DFT results

harmonic transition-state theory on rev-vdW-DF2 run on SiH2I2* dissociation to SiH2I* + I* on the (10-12) face of Si-terminated TaSi2 carrying 7.9 CH3 per nm², 1.53 nm² of surface per periodic cell (remark: this method missed its lab check on clean surfaces' barriers; the surface itself rearranges; an adsorbed state may be short-lived; the layer rearranges into a higher form than its reference, and a lower one may exist; the layer has a lower arrangement that the search missed; a lower path, on which other bonds change too, may exist; the barrier may be too low, as DFT didn't follow the whole path) finished: log10 of the reverse rate coefficient in s⁻¹ per surface site at 300 °C, for unit coverages of the reacting species = -9.5
harmonic transition-state theory on r²SCAN+rVV10//rev-vdW-DF2 run on the reaction SiI3OH* → SiI3* + OH* on Si-terminated hexagonal MoSi2(10-11) (remark: the same calculation in rev-vdW-DF2 missed its lab check on barriers; the surface itself rearranges; an adsorbate has partly split) finished: log10 of the reverse rate coefficient in s⁻¹ per surface site at 300 °C, for unit coverages of the reacting species = -5.3
harmonic transition-state theory on optB88-vdW//rev-vdW-DF2 run on the reaction MoCl5* → MoCl4* + Cl* on Si-terminated Mo3Si(110) precovered with 8.9 Si per nm², 1.35 nm² cell (remark: the same calculation in rev-vdW-DF2 missed its lab check on clean surfaces' barriers; further bonds break past the saddle) finished: log10 of the reverse rate coefficient in s⁻¹ per surface site at 300 °C, for unit coverages of the reacting species = 6.5, log10 of the reactive sticking coefficient at 300 °C = 0.0
harmonic transition-state theory on optB88-vdW//rev-vdW-DF2 run on H loss from cyclo[C(CH3)(NCH3)N(CH3)SiH]* to the surface, giving cyclo[C(CH3)(NCH3)N(CH3)Si]* + H*, on Ni(111) (remark: the same calculation in rev-vdW-DF2 missed its lab check on barriers; a bond is so stretched that an adsorbate may be little more than its pieces; no saddle was found on the path) finished: log10 of the reverse rate coefficient in s⁻¹ per surface site at 300 °C, for unit coverages of the reacting species = 8.2
harmonic transition-state theory on r²SCAN+rVV10//rev-vdW-DF2 run on CHOH(ads) → HCO(ads) + H(ads) on Al/Cu-terminated θ-CuAl2(101) (remark: the same calculation in rev-vdW-DF2 missed its lab check on barriers; the surface itself rearranges) finished: log10 of the reverse rate coefficient in s⁻¹ per surface site at 300 °C, for unit coverages of the reacting species = -0.8
harmonic transition-state theory on r²SCAN+rVV10//rev-vdW-DF2 run on dissociation of adsorbed SiHCl3 into adsorbed SiHCl2 and adsorbed Cl on Ni-terminated δ-Ni2Si(100), axes ordered b < a < c, at a CH2CHCH2 precoverage of 2.9 nm⁻², 1.05 nm² of surface per periodic cell (remark: the same calculation in rev-vdW-DF2 missed its lab check on clean surfaces' barriers; the barrier may be too high, as the path starts above the reactants' lowest state; the layer rearranges into a higher form than its reference, and a lower one may exist) finished: log10 of the reverse rate coefficient in s⁻¹ per surface site at 300 °C, for unit coverages of the reacting species = 3.4, common logarithm of the reaction probability per surface collision from the gas phase at 300 °C, layer blocking not included = -1.2
harmonic transition-state theory on r²SCAN+rVV10//rev-vdW-DF2 run on the reaction CH3CH2OH* → CH3CHOH* + H* on Ru(0001) precovered with 11.8 F per nm², 1.02 nm² cell (remark: the same calculation in rev-vdW-DF2 missed its lab check on clean surfaces' barriers; includes a transfer of charge that depends on the cell, and is probably overstated) finished: log10 of the reverse rate coefficient in s⁻¹ per surface site at 300 °C, for unit coverages of the reacting species = 2.6
harmonic transition-state theory on rev-vdW-DF2 run on the reaction cyclo[C(CHCH3)CHCHCHCH]* → cyclo[C(CCH3)CHCHCHCH]* + H* on Co/Si-terminated CoSi2(110) (remark: this method missed its lab check on barriers; the surface itself rearranges) finished: log10 of the reverse rate coefficient in s⁻¹ per surface site at 300 °C, for unit coverages of the reacting species = 3.9
harmonic transition-state theory on rev-vdW-DF2 run on reaction of adsorbed Al(CH3CH(CH2)CH3)2 with adsorbed RuF5 to give adsorbed Al(CH3CH(CH2)CH3)2F and RuF4 on the Al/Ru-terminated (110) surface of RuAl (remark: this method missed its lab check on barriers) finished: log10 of the reverse rate coefficient in s⁻¹ per surface site at 300 °C, for unit coverages of the reacting species = -3.2
harmonic transition-state theory on r²SCAN+rVV10//rev-vdW-DF2 run on SiCl3OC(CH3)(CHC(CH3)(O))* → acac* + SiCl3* over ScSi(010), Sc/Si termination, axes c < a < b, acac: acetylacetonate (remark: the same calculation in rev-vdW-DF2 missed its lab check on barriers; the path may rise further; it probably has a faster way to split; only an estimate, as no saddle converged) finished: log10 of the reverse rate coefficient in s⁻¹ per surface site at 300 °C, for unit coverages of the reacting species = -3.3, log10 of the reactive sticking coefficient at 300 °C = 0.0
harmonic transition-state theory on r²SCAN+rVV10//rev-vdW-DF2 run on reaction Ir(cyclo[CCHCHCHCH])* → Ir* + cyclo[CCHCHCHCH]* on Si-terminated IrSi(011) (axes b < a < c) precovered with 15.3 Si per nm², 1.57 nm² of surface per periodic cell (remark: the same calculation in rev-vdW-DF2 missed its lab check on clean surfaces' barriers; the surface itself rearranges; an adsorbed state may be short-lived; the saddle has no imaginary mode on a rigid slab; the layer is metastable) finished: log10 of the reverse rate coefficient in s⁻¹ per surface site at 300 °C, for unit coverages of the reacting species = -0.6
harmonic transition-state theory on RPBE//rev-vdW-DF2 run on cleavage of SiH2I2* into SiH2I* and I* on the (111) face of Ni/Si-terminated NiSi predosed with 1.9 Me-amd per square nanometre, 1.54 nm² cell, Me-amd: N,N'-dimethylacetamidinate (remark: the layer rearranges into a higher form than its reference, and a lower one may exist; the saddle has no imaginary mode on a rigid slab; the search may have missed a lower arrangement of the layer; the barrier may be too low, as DFT didn't follow the whole path; may be too fast, as any rise to the separated fragments isn't counted) finished: log10 of the reverse rate coefficient in s⁻¹ per surface site at 300 °C, for unit coverages of the reacting species = 1.6
harmonic transition-state theory on RPBE//rev-vdW-DF2 run on H2* → 2 H* on Al-terminated Al3Ta(110) with 6.5 I atoms per nm² preadsorbed, 1.4 nm² of surface per periodic cell (remark: the surface itself rearranges; the layer rearranges into a lower form than its reference; the layer has a lower arrangement that the search missed; the layer rearranges into a higher form than its reference, and a lower one may exist; the saddle is mainly another motion than the bond's breaking) finished: log10 of the reverse rate coefficient in s⁻¹ per surface site at 300 °C, for unit coverages of the reacting species = 4.7
harmonic transition-state theory on RPBE//rev-vdW-DF2 run on dissociation of adsorbed SiH2I2 into adsorbed SiH2I and I on Co/Si-terminated CoSi(100) with 20.5 preadsorbed Co atoms per nm², 1.17 nm² of surface per periodic cell (remark: an adsorbed state may be short-lived; further bonds break past the saddle) finished: log10 of the reverse rate coefficient in s⁻¹ per surface site at 300 °C, for unit coverages of the reacting species = -9.2
harmonic transition-state theory on rev-vdW-DF2 run on step Ir(cyclo-CCH2CH2CHCHCH2CH2CH)(MeCp)* → Ir(MeCp)* + cyclo-CCH2CH2CHCHCH2CH2CH* on Ir(100) (remark: this method missed its lab check on barriers; a much lower path may exist; no saddle, and the path may rise further) finished: log10 of the reverse rate coefficient in s⁻¹ per surface site at 300 °C, for unit coverages of the reacting species = -0.5
harmonic transition-state theory on RPBE//rev-vdW-DF2 run on dissociation of adsorbed C2H2 into adsorbed CHC and H on Al/Rh-terminated RhAl(110) with 15.8 preadsorbed Al atoms per nm², 1.01 nm² of surface per periodic cell (remark: the surface itself rearranges; an adsorbed state may be short-lived) finished: log10 of the reverse rate coefficient in s⁻¹ per surface site at 300 °C, for unit coverages of the reacting species = 5.1
harmonic transition-state theory on rev-vdW-DF2 run on elementary step Ta(CH3)2(NH3)Cl2* → Ta(CH3)2(NH2)Cl2* + H* on the N-terminated (10-11) surface of ε-phase TaN (remark: this method missed its lab check on barriers; a bond is so stretched that an adsorbate may be little more than its pieces; further bonds break past the saddle) finished: log10 of the reverse rate coefficient in s⁻¹ per surface site at 300 °C, for unit coverages of the reacting species = -5.7
harmonic transition-state theory on RPBE//rev-vdW-DF2 run on reaction Ti(NH3)CpCl* → Ti(NH3)(Cp)* + Cl* on N/Ti-terminated TiN(100) (remark: a lower minimum than the products' lies just after the saddle) finished: log10 of the reverse rate coefficient in s⁻¹ per surface site at 300 °C, for unit coverages of the reacting species = 12.1
harmonic transition-state theory on r²SCAN+rVV10//rev-vdW-DF2 run on reaction Co(Cp)* + O* → Co(cyclo[CCHCHCHCH])* + OH* on Co(0001) (remark: the same calculation in rev-vdW-DF2 missed its lab check on barriers; an adsorbate's ring lies on the surface, and has nearly left its metal) finished: log10 of the reverse rate coefficient in s⁻¹ per surface site at 300 °C, for unit coverages of the reacting species = 7.2
harmonic transition-state theory on rev-vdW-DF2 run on CHC* → CH* + C* on the Si/Ti-terminated C54-TiSi2(131) surface (a < b < c) (remark: this method missed its lab check on barriers; the surface itself rearranges) finished: log10 of the reverse rate coefficient in s⁻¹ per surface site at 300 °C, for unit coverages of the reacting species = 1.9
harmonic transition-state theory on optB88-vdW//rev-vdW-DF2 run on reaction Ni(CH2CHCH2)(Cp)* → Ni(cyclo[CCHCHCHCH])(CH2CHCH2)* + H* on Al-terminated NiAl(100) (remark: the same calculation in rev-vdW-DF2 missed its lab check on barriers; an adsorbate's ring lies on the surface, and has nearly left its metal) finished: log10 of the reverse rate coefficient in s⁻¹ per surface site at 300 °C, for unit coverages of the reacting species = -0.8
harmonic transition-state theory on r²SCAN+rVV10//rev-vdW-DF2 run on N2O(ads) → N2(ads) + O(ads) on Mo(110) at a PhEt precoverage of 1.7 nm⁻², 1.75 nm² cell, PhEt: ethylbenzene (remark: the same calculation in rev-vdW-DF2 missed its lab check on clean surfaces' barriers; the layer rearranges into a higher form than its reference, and a lower one may exist; the search may have missed a lower arrangement of the layer; no saddle was found on the path) finished: log10 of the reverse rate coefficient in s⁻¹ per surface site at 300 °C, for unit coverages of the reacting species = -18.7, common logarithm of the reaction probability per surface collision from the gas phase at 300 °C, layer blocking not included = 0.0
harmonic transition-state theory on rev-vdW-DF2 run on CCHCHCHCC* → CCHCHCHC* + C* on the Si-terminated (210) facet of TiSi in the b < c < a axis setting (remark: this method missed its lab check on barriers; the surface itself rearranges) finished: log10 of the reverse rate coefficient in s⁻¹ per surface site at 300 °C, for unit coverages of the reacting species = 8.1
harmonic transition-state theory on r²SCAN+rVV10//rev-vdW-DF2 run on the reaction CoCl2* → CoCl* + Cl* on Al/Co-terminated CoAl(110) precovered with 14.3 Al per nm², 0.91 nm² cell (remark: the same calculation in rev-vdW-DF2 missed its lab check on clean surfaces' barriers; the surface itself rearranges; an adsorbed state may be short-lived; the slab's lower magnetic state isn't used; may be off by tenths of an eV, from the treatment of spin) finished: log10 of the reverse rate coefficient in s⁻¹ per surface site at 300 °C, for unit coverages of the reacting species = 9.6